crystal	case	method	remark	ground-state Bader charge of Zn [e]	QTAIM charge of Zn in the presence of the core hole, including the hole's charge [e]
bare amorphous InGaZnO4	surface Zn atom (bonded to 3 O, and to O of the adsorbate; 1.6 Å below the adsorbate-free surface's top heavy atom) beside reacted HCOOH (split into CHO2 (on In and Zn) and H (on O)), coverage 0.86 per nm²	r2SCAN on r2SCAN+rVV10 geometries	one small patch, and a learned potential made the glass; other products may be lower	1.33	1.92
hydroxyl-terminated wurtzite ZnO(0001) with bridging OH at a surface density of 5.6 nm⁻²	surface Zn atom (bonded to 4 O; 1.3 Å below the adsorbate-free surface's top heavy atom) beside the adsorbed product of the step OH* + CF3COOH → O2CCF3* + H2O, coverage 0.92 × 10¹⁴ cm⁻²	r2SCAN on r2SCAN+rVV10 geometries	the slab has an unscreened polarization field; the product may have lower forms	1.29	1.86